{"formula": "(110) MoGeSi surface", "sg": "I4mm, No. 107", "case": "6.8 Å film", "xc": "PBE", "calculated band gap [eV]": 0.00}
{"formula": "(11-20) Cu2InGaO4 surface", "sg": "P-3m1, No. 164", "case": "4.7 Å film", "xc": "PBEsol", "EA [eV]": 4.34}
{"formula": "(0001) InGaO3 surface", "sg": "R-3, No. 148", "case": "14.0 Å film", "xc": "HSE06@PBE", "calculated band gap [eV]": 3.49, "lab value": "bulk InGaO3 (β-Ga2O3 type, C2/m): band gap = 3.3 eV (approximate)"}
{"formula": "BaCaH4Ge2O8", "sg": "I-4, No. 82", "xc": "WC", "remark": "doubtful: it includes the strain energy of another functional's geometry", "energy of mixing ΔE_mix (reference states: BaH2GeO4 and CaH2GeO4, both in space group I-42d) [meV/atom]": 25.40}